First-principles data

[G0W0 from HSE06] Ni₂Sn₃O₈ in R3̄m, start: HSE06: bandgap from single-shot GW on top of HSE06 = 4.91 eV, minimum direct quasiparticle gap within a single spin channel (G_0W_0, HSE06 starting point) = 4.94 eV, exchange splitting of the conduction band minimum from G0W0 on top of HSE06 = 0.00 eV, energy separation between spin-up and spin-down valence band maxima from one-shot GW on HSE06 = 0.03 eV
[r2SCAN+U] Sr₇Cu₄Tc₆O₂₁ in C2/m: bulk modulus B = 147 GPa
[r2SCAN+U] YNiBO4 in Pnma: largest atomic magnetic moment = 1.68 μ_B, saturation magnetization = 0.00 T, energy gain of the FM state over the most stable alternative spin configuration = -1 meV per magnetic atom
[r2SCAN+U] (001) Mn₂Fe₃F₁₃ surface in Cmmm (remark: may be polar): surface energy = 0.82 J/m2
[HSE06 hybrid DFT] anti-PbCl2-type cesium selenide: computed bandgap = 2.76 eV
[r2SCAN+rVV10] (011̄2) Cr₂Ga surface in P3̄m1: surface energy = 1.98 J/m2
[r2SCAN meta-GGA] Sr2YF7 in P21/c: computed lowest direct bandgap = 7.95 eV
[r2SCAN+U] Tl₂NiGeO₅ in P2₁: cell volume per atom = 14.3 Å³/atom
[r2SCAN+U] Mg₄V₃O₇ in I4/mmm: cell volume per atom = 9.7 Å³/atom
[r2SCAN+U] Sr2YCrO5 in P-421m: density ρ = 5.27 g cm⁻³
[r2SCAN+DMFT at 600 K with J = 0.66 eV and a fixed double counting] Mn₃AlC in Pm3̄m, j: 0.66, double counting: fixed, bands: r2scan, kelvin: 600: relative DMFT spectral weight of the magnetic ions at the poorer gap edge (taken as 0 for no gap or a gap set by a wide band) = 0.00 %
[r2SCAN meta-GGA] BiInO4 in P2/c: cell volume per atom = 13.1 Å³/atom
[r2SCAN meta-GGA] (105) MgCo₂Ge₂ surface in I4/mmm, non-spin-polarized: electron work function = 4.08 eV
[r2SCAN meta-GGA] IrSiO₄ in C2: net spin moment = 0.00 μB/atom
[r2SCAN+rVV10] CrCl2 in Cmc21: ΔEf = -1.45 eV atom⁻¹ [measured: CrCl2 (orthorhombic, Pnnm): formation enthalpy -94.5 kcal/mol (298 K)]
[r2SCAN+rVV10] GaSnTaO₆ in Pnc2: density ρ = 7.83 g cm⁻³, formation energy ΔEcp relative to the most competing phases = 28 meV/atom, energy of cohesion = 6.00 eV atom⁻¹